DFT results

r²SCAN gives Li2PdPb (F-43m) a line resistivity at 8 nm linewidth and 300 K (square cross-section, r2SCAN) of 23.6 μΩ cm.

r²SCAN gives LiPtH3 (Pm-3m) a line resistivity at 8 nm linewidth and 300 K (square cross-section, r2SCAN) of 7.2 μΩ cm.

r²SCAN gives Ca2NiRhN2 (Pmmm) a line resistivity at 8 nm linewidth and 300 K (square cross-section, r2SCAN) of 6.4 μΩ cm.

r²SCAN gives La2Mg2BeSi3 (Amm2) a line resistivity at 8 nm linewidth and 300 K (square cross-section, r2SCAN) of 46.2 μΩ cm.

r²SCAN gives HfZnGaAl (Pmmm) a line resistivity at 8 nm linewidth and 300 K (square cross-section, r2SCAN) of 25.6 μΩ cm.

r²SCAN predicts that Nb2Te (P4/nmm) has a line resistivity at 8 nm linewidth and 300 K (square cross-section, r2SCAN) of 164.2 μΩ cm.

r²SCAN predicts that Sc3Ir3GeP2 (P-62m) has a line resistivity at 8 nm linewidth and 300 K (square cross-section, r2SCAN) of 18.1 μΩ cm.

r²SCAN predicts that LaCuZn4 (P-6m2) has a line resistivity at 8 nm linewidth and 300 K (square cross-section, r2SCAN) of 28.9 μΩ cm.